{"formula": "a single Au adatom on Si(100)-(2×1), with one H on each dimer atom", "xc": "transition-state theory on rev-vdW-DF2", "remark": "the same calculation in r2SCAN+rVV10 missed its lab check on barriers; it has partly or wholly broken a bond of the surface; the prefactor is assumed, and may be tenfold off", "per-path rate constant for hopping in the direction with the second-lowest barrier at 25 °C [s⁻¹]": 4.4e-07, "per-path rate constant for hopping in the direction with the second-lowest barrier at 100 °C [s⁻¹]": 0.0039, "per-path rate constant for hopping in the direction with the second-lowest barrier at 250 °C [s⁻¹]": 130, "per-path rate constant for hopping in the direction with the second-lowest barrier at 400 °C [s⁻¹]": 46000}
{"formula": "SiH4(ads) on a-Al2O3, OH site density 7.2 /nm²", "case": "coverage 0.90 per nm², intact", "xc": "r²SCAN+rVV10", "remark": "one small patch, and a learned potential made the glass; the surface is metastable, as it has a lower form; a bond of the surface opens", "surface deformation energy [eV]": 0.00, "adsorbate strain energy (distortion/interaction analysis) [eV]": 0.02, "interaction energy between the distorted adsorbate and distorted surface [eV]": -0.48, "nonlocal correlation contribution to the adsorption energy (dispersion) [eV]": -0.19, "ΔE_ZPE on adsorption [eV]": 0.06, "largest harmonic wavenumber of the adsorbed species [cm⁻¹]": 2262}
{"formula": "Mo5Si3", "sg": "I4/mcm, tetragonal", "case": "V(Mo) defect, site of multiplicity 4 and symmetry -42m", "xc": "RPBE + dilute-defect thermodynamics with r²SCAN vibrations", "remark": "the same calculation in r2SCAN missed its lab check on diffusion in compounds", "base-10 logarithm of the equilibrium number of defects per lattice site at 400 °C in the stoichiometric compound": -7.7, "log₁₀ of the thermal-equilibrium defect concentration per lattice site at 400 °C for an 0.2 at.% Mo excess": -9.7, "log₁₀ of the thermal-equilibrium defect concentration per lattice site at 400 °C for an 0.2 at.% Si excess": -5.3}
{"formula": "O in place of one Si atom 0.3 Å below the Ni/Si-terminated NiSi(111) surface", "case": "axes b < a < c, O relaxes off the site", "xc": "rev-vdW-DF2", "remark": "this method missed its lab check on pure metals", "reaction energy for substituting O for Si, consuming H2O(g) and releasing H2(g) and Si(s) [eV]": 0.37}
{"formula": "Si vacancy on the Pd-terminated (10-11) surface of Fe2P-type Pd2Si", "case": "ideal cut, lowest-energy termination", "xc": "RPBE", "remark": "not checked against measurements; a lower form of the defect may exist; the crystal distorts easily, so it may depend on the cell", "effective formation energy with chemical potentials set by the stoichiometric bulk crystal at 300 °C [eV]": 0.35}
{"formula": "reaction Al(N(CH3)2)(EtCp)* → Al(EtCp)* + N(CH3)2* on Al-terminated RuAl(100)", "xc": "optB88-vdW//rev-vdW-DF2", "remark": "this method puts whole depositions too far uphill", "Δ_rE for separately adsorbed species [eV]": 0.92}
{"formula": "silicon dangling bond with two Si neighbors and one O neighbor, near the interface of a HfO2/SiO2 bilayer on Si(001)", "case": "0.5 Å into the Si from interface 4, the lower (001) face of Si against SiO2, total charge 0, reaction: Si-H + H2O → Si-OH + H2", "xc": "r²SCAN + transition-state theory with a kT/h prefactor", "remark": "one path at one site in one model; more than one step, with one saddle converged; the products have a lower arrangement; not checked against measurements", "decadic logarithm of the ZPVE-corrected rate constant of the reverse reaction in s⁻¹ at 125 °C": -4.6, "decadic logarithm of the ZPVE-corrected rate constant of the reverse reaction in s⁻¹ at 400 °C": 2.8}
{"formula": "a-TiO2 (4.1 OH/nm²)", "case": "reaction Ru(acac)3 → Ru(acac)2* + acac* (Ru(acac)3 = tris(acetylacetonato)ruthenium), 1.46 nm² cell, gas at 10 Pa", "xc": "transition-state theory on rev-vdW-DF2//r²SCAN+rVV10", "remark": "this method missed its lab check on sticking probabilities; a lower, reacted state exists; one patch of a glass that a learned potential made; the product can fall back, so it assumes a further step that takes 1 s; with estimated vibrations", "log10 of the site-normalized net reaction rate in s⁻¹ at 150 °C, with competing channels neglected": -9.8, "log10 of the site-normalized net reaction rate in s⁻¹ at 250 °C, with competing channels neglected": -11.2, "log10 of the site-normalized net reaction rate in s⁻¹ at 350 °C, with competing channels neglected": -12.2, "log10 of the site-normalized net reaction rate in s⁻¹ at 450 °C, with competing channels neglected": -12.9}
{"formula": "wurtzite AlN", "sg": "P63mc", "case": "interstitial Sn, in the lowest form on its migration path", "xc": "r2SCAN", "remark": "depends on the cell's size; a rival form or path lies close; not checked against measurements", "relaxation volume in charge state 0 [Å^3]": 28.6}
{"formula": "low-cristobalite SiO2(101) with 4.9 single silanol groups per square nanometre", "case": "reaction La-O-H* + HfCl4 → La-O-HfCl3* + HCl (next cycle's ligand exchange; following O-H* + LaCp3 → O-La(C5H5)2* + CpH and then O-La(C5H5)2* + H2O → O-La(C5H5)(OH)* + CpH and then O-La(C5H5)(OH)* + H2O → O-La(OH)2* + CpH; the grafted La is bonded to two O and two OH of the surface), 1.63 nm² cell", "xc": "transition-state theory on HSE06-D3(BJ)//r²SCAN+rVV10", "remark": "r2SCAN+rVV10 missed its lab check on barriers; a higher saddle may lie on the way; a lower path may exist; other bonds change too; the products lie above the transition state; the reference surface relaxed to a lower form", "log10(k/s⁻¹) from the adsorbed state at 100 °C": -12.5, "log10(k/s⁻¹) from the adsorbed state at 200 °C": -7.1, "log10(k/s⁻¹) from the adsorbed state at 300 °C": -3.5, "log10(k/s⁻¹) from the adsorbed state at 400 °C": -1.0}
{"formula": "TiC", "sg": "Fm-3m", "case": "H migration by the interstitial mechanism, no tunneling", "xc": "r²SCAN + harmonic transition-state theory", "remark": "not checked against measurements; most of the impurity would be trapped at vacancies, so a measured diffusivity would be lower", "deuterium-to-hydrogen diffusivity ratio at 100 °C": 0.16, "deuterium-to-hydrogen diffusivity ratio at 400 °C": 0.39, "deuterium-to-hydrogen diffusivity ratio at 800 °C": 0.55}
{"formula": "gaseous HfCp2Me2", "case": "name: bis(cyclopentadienyl)dimethylhafnium", "xc": "ωB97M-V//ωB97X-D3(BJ)", "remark": "not checked against measurements; more diffuse functions might bind the anion more; the ion is at best metastable", "electron affinity E(optimized neutral) − E(optimized anion) [eV]": -0.14, "anion vertical electron detachment energy (VEDE) [eV]": 0.13}
{"formula": "hydroxylated bixbyite In2O3(111) slab carrying 3.4 bridge-bonded OH per nm²", "case": "band of the O-H stretch of weakly hydrogen-bonded OH bonded to three In (the higher in wavenumber of 2 such; one mode per cell) at the reacting site after the step O-H* + HfCl4 → O-HfCl3* + HCl, 1.8 nm² cell", "xc": "r²SCAN+rVV10", "remark": "such values missed their lab check in r2SCAN+rVV10; the product may have lower forms", "harmonic frequency [cm⁻¹]": 3647, "harmonic wavenumber ν̃ of the deuterated analogue (D instead of H) [cm⁻¹]": 2656}
{"formula": "cubic Y2O3", "sg": "Ia-3, cubic", "case": "Ti(Y) defect, charge +1, on the Y site with 6 O at 2.28 Å, atom: Y with 6 O at 2.24 to 2.37 Å, 3.5 Å from the defect", "xc": "HSE06 ΔSCF on r²SCAN geometries", "remark": "such values missed their lab check, which had only other elements", "ΔE_B(Y 3d) relative to the same site in the perfect lattice [eV]": 0.39, "Y 3d XPS chemical shift vs. the mean of all yttrium sites in the defect-free crystal [eV]": 0.36}
{"formula": "bimolecular gas-phase exchange IrCl(CO)3 + Zn(C2H5)2 → Ir(C2H5)(CO)3 + Zn(C2H5)Cl", "xc": "transition-state theory with Eckart tunneling on ωB97M-V//ωB97X-D3(BJ)", "remark": "not checked against measurements; overstated, as the saddle lies below the reactants", "log10 k at 100 °C (high-pressure limit, k in cm³ molecule⁻¹ s⁻¹)": -14.7, "log10 k at 200 °C (high-pressure limit, k in cm³ molecule⁻¹ s⁻¹)": -15.0, "log10 k at 300 °C (high-pressure limit, k in cm³ molecule⁻¹ s⁻¹)": -15.2, "log10 k at 400 °C (high-pressure limit, k in cm³ molecule⁻¹ s⁻¹)": -15.3}
{"formula": "beta-Si3N4", "case": "nearest-neighbor C(N)–O(i) pair, charge +2, spin 1/2, on the N site with 3 Si at a mean 1.73 Å, about C1 symmetry, nucleus: Si with 3 N at 1.70 to 1.72 Å and 1 C at 1.85 Å, 1.85 Å from the atom with the most spin", "xc": "HSE06", "remark": "the isotropic part lacks core polarization", "²⁹Si HFC A_xx (principal value of smallest magnitude) [MHz]": 34.5, "²⁹Si A-tensor principal component of second-largest magnitude [MHz]": 36.6, "silicon-29 hyperfine interaction along the principal axis of strongest coupling [MHz]": 42.6}